Calculated properties

According to PBEsol ΔSCF on r²SCAN+rVV10 geometries, a surface Cu atom (bonded to 9 Cu, and to Cl of the adsorbate; 0.1 Å above the adsorbate-free surface's top heavy atom; one of 3 alike) beside intact adsorbed TaCl5 on pristine copper (111) substrate (adsorbed at an areal density of 1.14/nm²) (remark: its lab check passed, but had no case like this) has a core-level Cu 2p3/2 binding energy (from the Fermi level, calibrated to one measured line) of 932.69 eV and a core-level Cu 2p3/2 binding-energy shift (relative to the substrate's own line) of -0.12 eV.